First-principles data

We ran r²SCAN on orthorhombic ZrCoP in Pnma (r2SCAN structure, axes b < a < c) and found that its average Fermi velocity is 2.52 ×10⁵ m/s.
When tetragonal RhSn4 in I41/acd (r2SCAN structure) is calculated with r2SCAN+SOC, the average Fermi velocity is 6.46 ×10⁵ m/s.
When rhombohedral Nb2Be17 in R-3m (r2SCAN structure) is calculated with HSE06, the average Fermi velocity is 6.91 ×10⁵ m/s.
We ran r²SCAN on monoclinic TaPt3 in P21/m (r2SCAN structure, axes a < b < c) and found that its average Fermi velocity is 4.03 ×10⁵ m/s.
We ran r2SCAN+SOC on orthorhombic Sr2Cu2O5 in Pbam (r2SCAN structure, axes c < a < b) (remark: it has a gap, or nearly one, in some functional, so may be no metal) and found that its average Fermi velocity is 2.46 ×10⁵ m/s.
When orthorhombic Pd2In in Pnma (r2SCAN structure, axes b < a < c) is calculated with r2SCAN+SOC, the average Fermi velocity is 7.11 ×10⁵ m/s.
We ran r2SCAN+SOC on B1 HfC (r2SCAN structure) and found that its average Fermi velocity is 7.16 ×10⁵ m/s.
We ran HSE06 on alpha-MoGe2 (r2SCAN structure, axes b < a < c) (remark: its Fermi surface is small, so slight doping could change this greatly) and found that its average Fermi velocity is 3.99 ×10⁵ m/s.
We ran HSE06 on TaRhGe in Pnma (r2SCAN structure, axes b < a < c) and found that its average Fermi velocity is 3.41 ×10⁵ m/s.
When CoTe2 in P-3m1 (r2SCAN structure) is calculated with PBEsol (remark: without dispersion, so weakly bound layers or chains may lie too far apart), the average Fermi velocity is 5.87 ×10⁵ m/s.
When orthorhombic ZrBi in Cmcm (r2SCAN structure, axes a < b < c) is calculated with LAK, the average Fermi velocity is 2.95 ×10⁵ m/s.
We ran PBEsol on YPd2Sn in Fm-3m (r2SCAN structure) (remark: the lattice has imaginary phonons at 295 K in one or more functionals) and found that its average Fermi velocity is 5.69 ×10⁵ m/s.
When cementite-type Pd3P (r2SCAN structure, axes c < a < b) is calculated with r²SCAN, the average Fermi velocity is 5.19 ×10⁵ m/s.
When orthorhombic HfRuSi in Ima2 (r2SCAN structure, axes c < a < b) is calculated with HSE06, the average Fermi velocity is 4.42 ×10⁵ m/s.
When tetragonal LaNiPO in P4/nmm (r2SCAN structure) is calculated with r²SCAN, the average Fermi velocity is 5.55 ×10⁵ m/s.
We ran HSE06 on cubic CuZr2S4 in Fd-3m (r2SCAN structure) and found that its average Fermi velocity is 5.31 ×10⁵ m/s.
We ran LAK on monoclinic Li2Ta3N5 in C2/m (r2SCAN structure, axes b < c < a) and found that its average Fermi velocity is 6.41 ×10⁵ m/s.
We ran HSE06 on monoclinic Zr2NiP in P21/m (r2SCAN structure, axes b < a < c) and found that its average Fermi velocity is 4.52 ×10⁵ m/s.
We ran r2SCAN+SOC on hexagonal PdBi in P63/mmc (r2SCAN structure) and found that its average Fermi velocity is 8.98 ×10⁵ m/s.
When orthorhombic K3Au5Pb in Imma (r2SCAN structure, axes a < c < b) is calculated with r2SCAN+SOC, the average Fermi velocity is 5.03 ×10⁵ m/s.
We ran LAK on CsCl-type LiHg (r2SCAN structure) and found that its average Fermi velocity is 13.0 ×10⁵ m/s.
We ran HSE06 on B2 AuZn in Pm-3m (r2SCAN structure) (remark: the lattice has imaginary phonons at 295 K in one or more functionals) and found that its average Fermi velocity is 17.4 ×10⁵ m/s.
When orthorhombic BaIrIn4 in Pmma (r2SCAN structure, axes b < c < a) is calculated with LAK, the average Fermi velocity is 6.73 ×10⁵ m/s.
We ran r2SCAN+SOC on cubic Li2AuSb in F-43m (r2SCAN structure) (remark: the lattice has imaginary phonons at 295 K in one or more functionals) and found that its average Fermi velocity is 5.78 ×10⁵ m/s.
When epsilon-NiIn (r2SCAN structure) is calculated with r²SCAN, the average Fermi velocity is 7.25 ×10⁵ m/s.
We ran r²SCAN on orthorhombic BaAu2In2 in Pnma (r2SCAN structure, axes b < a < c) and found that its average Fermi velocity is 5.17 ×10⁵ m/s.
We ran r²SCAN on PdBi2 in I4/mmm (r2SCAN structure) (remark: without dispersion, so weakly bound layers or chains may lie too far apart; the lattice has imaginary phonons at 295 K in one or more functionals) and found that its average Fermi velocity is 10.0 ×10⁵ m/s.
We ran r2SCAN+SOC on hexagonal HfOsSi in P-62m (r2SCAN structure) and found that its average Fermi velocity is 5.33 ×10⁵ m/s.
We ran r²SCAN on hexagonal LaPdAs in P63/mmc (r2SCAN structure) and found that its average Fermi velocity is 3.63 ×10⁵ m/s.
When 1T-TiTe2 in P-3m1 (r2SCAN structure) is calculated with PBEsol (remark: without dispersion, so weakly bound layers or chains may lie too far apart; the lattice has imaginary phonons at 295 K in one or more functionals), the average Fermi velocity is 4.29 ×10⁵ m/s.
We ran PBEsol on orthorhombic YNiSn in Pnma (r2SCAN structure, axes b < a < c) and found that its average Fermi velocity is 4.12 ×10⁵ m/s.
When hexagonal LaRu3Si2 in P6/mmm (r2SCAN structure) is calculated with r²SCAN, the average Fermi velocity is 4.17 ×10⁵ m/s.